Calculated properties

Calculations on an arsenic-on-silicon substitution (next to 2 Ni, 3 Si and 4 Ti) in monoclinic Ni1 Si4 Ti3 (space group Pm) (25% As doping) with GGA-PBE yield a lattice constant a of 5.090 Å, a lattice constant b of 4.135 Å, a lattice constant c of 5.799 Å, a mean distance from the doped site to its 9 nearest neighbours of 2.639 Å and a change in volume per atom of 2.211 %.

Calculations on monoclinic Mo1 Se1 Te1 (space group C2/m) with PET-MAD-S 1.6+D3(BJ) (machine-learned potential) yield a lowest optical phonon at the zone centre (negative if imaginary) of 19.00 cm⁻¹.

Calculations on a neutral molybdenum vacancy defect in orthorhombic Mo2 Si6 W1 (space group C222) (36-atom supercell) with GGA-PBEsol yield a mean outward shift of the defect site's first shell of neighbours of -0.072 Å and a largest shift of a host atom of 0.114 Å.

Calculations on trigonal Ga1 In1 Sc1 Zr3 (space group P3m1) with GGA-PBEsol (remark: doubtful: it includes the strain energy of another functional's geometry) yield an energy of formation of -0.35 eV/atom.

With PET-OMAD-S (machine-learned potential), we obtain for monoclinic Hf1 N4 Ti1 Zr2 (space group P2/m) a bulk modulus of 247 GPa.

With r²SCAN, we obtain for monoclinic C5 Ge1 Si5 Sn1 (space group Cm) a density of 3.226 g/cm³, a mean distance to the nearest neighbour of 1.857 Å, a lattice constant a of 16.70 Å, a lattice constant b of 2.970 Å, a lattice constant c of 10.17 Å and a β of the conventional cell of 127.0 °.

Calculations on the (010) surface of monoclinic Ge1 N4 Si2 (space group P2₁/m) (film thickness 7.4 Å) with GGA-PBEsol yield a computed band gap of 1.07 eV.

Calculations on the (10-10) surface of hexagonal As1 Na1 Sr1 (space group P-62m) (film thickness 6.7 Å) with PW91 yield an ionization energy of 2.95 eV.

Calculations on a sheet of trigonal ordered GaSe₀.₅S₀.₅ (space group P3m1) (1 monolayer) with HSE yield a computed band gap of 3.17 eV.

With PET-OMAD-S (machine-learned potential), we obtain for Ag substituting for Mg in BaMg2P2 (space group P-3m1) (1 in 12) a substitution energy of 1.47 eV.

Calculations on the (010) surface of FeCoB (space group Ima2) (10.1 Å film) with GGA-PBE yield a work function of 3.83 eV.

Calculations on a niobium-on-tantalum substitution in orthorhombic Ni3 Ta1 (space group Pmmn) (1/8 substitution) with GGA-PBE yield a lattice constant a of 4.251 Å, a lattice constant b of 5.115 Å, a lattice constant c of 4.554 Å, a mean distance from the doped site to its 12 nearest neighbours of 2.609 Å and a change in volume per atom of 0.020 %.

Calculations on a neutral Mg vacancy (site 8 of 8) in Mg8S7Se (space group P3m1) (48-atom cell) with GGA-PBEsol yield a mean outward shift of the defect site's first shell of neighbours of 0.052 Å and a largest shift of a host atom of 0.087 Å.

Calculations on the (110) surface of zinc-blende Si₀.₅Sn₀.₅ (10.7 Å thick hydrogen-passivated film) with HSE06@PBE yield a computed smallest direct gap of 1.687 eV.

With PET-OMAD-S (machine-learned potential), we obtain for a zirconium-on-tantalum substitution (3-fold site) in hexagonal ordered Ta₀.₅Nb₀.₅N (space group P-6) (1/9 substitution) a substitution energy of -0.59 eV.

With PBEsol+D3(BJ), we obtain for neutral copper at an interstitial site in triclinic As2 Ga7 P4 Sb1 (space group P1) (28-site supercell, all Δμ = 0 relative to the elemental phases) (remark: doubtful: it includes the strain energy of another functional's geometry) a defect formation energy of 2.16 eV.

With PW91, we obtain for the (0001) surface of hexagonal CrSi₂ (film thickness 12.7 Å) (remark: doubtful: it includes the strain energy of another functional's geometry) a surface energy of 1.82 J/m2.

With HSE, we obtain for a (110) film of Cl6 Cs2 W1 (t ≈ 7 Å, outermost Cl atoms replaced with F) a computed smallest direct gap of 0.834 eV.

Calculations on a sheet of Bi4 S7 Sb2 Te2 with vdW-DF-C09 (remark: doubtful: it includes the strain energy of another functional's geometry) yield an energy of mixing from Bi4Sb2Te9 and Bi4Sb2S9 as such sheets of 60.47 meV/atom.

Calculations on a sheet of 1T-TaS₂ (5-layer-thick film) with rVV10 yield a computed band gap of 0.00 eV.

Calculations on the (110) surface of orthorhombic Co3 Ir1 (space group Cmc2₁) (film thickness 4.4 Å) with PW91 yield a net moment of 1.69 μB/atom.

Calculations on a bismuth-on-silicon substitution (site 4 of 4) in monoclinic Ir1 Si4 Ti3 (space group Pm) (12.5% Bi doping) with r²SCAN+D3(BJ)-ATM yield a density of states within about 0.4 eV of the Fermi level of 0.547 states/eV per atom.

With MACE-MPA-0 (machine-learned potential), we obtain for a neutral magnesium vacancy defect in orthorhombic ordered Mg₀.₅Zn₀.₅O (space group Pmn2₁) (32-site supercell, all Δμ = 0 relative to the elemental phases) a defect formation energy of 6.72 eV.

With PBE+D3(BJ), we obtain for the (11-20) surface of rhombohedral Bi (space group R-3m) (film thickness 9.0 Å) (remark: doubtful: it includes the strain energy of another functional's geometry) a surface energy of 0.60 J/m2. In experiments on Bi (phase not stated), the mean surface energy is 0.55 J/m² (523 K, approximate value).